Calculated properties

According to DD-r2SCANH, AlAuMg2Te4 in I-42m (fixed Mg2AgAlTe4 cell) has a calculated band gap of 2.2 eV.
At the HSE06+D3 level, C20H16Br2 in P-1 (at 3 gigapascals) shows a calculated band gap of 3.9 eV.
At the r²SCAN level, ZnBaO2 in P3121 (+2% uniaxial strain parallel to [0001]) (remark: doubtful: differences from other cells or methods may come from unequal k-meshes, smearings or other settings) shows a calculated band gap of 2.8 eV.
At the HSE06 level, NbB2 in R-3m (on the lattice of MoB2) shows a calculated band gap of 0.0 eV. When unstrained NbB2 (AlB2 type, P6/mmm) is measured, the band gap is 0 eV (a metal, no gap).
At the HSE06 level, EuGe2-type BaSi2 ((11-20) biaxial strain, ε = +0.75%) shows a calculated band gap of 0.0 eV. Experimentally, unstrained BaSi2 (phase not stated) has a band gap of 1.3 eV (indirect, approximate).
At the HSE06 level, Ti2InC in R3m shows a calculated band gap of 0.0 eV. In experiments on Ti2InC (P63/mmc), the band gap is 0 eV (a metal, no gap).
At the HSE06 level, PbGeSeO6 in P312 (uniaxial strain ∥ [0001]: +1.5%, transverse dimensions constant) shows a calculated band gap of 3.5 eV.
According to HSE06, CdPb4S4Te in I4/m (+1% uniaxial strain parallel to [100]) has a calculated band gap of 1.2 eV.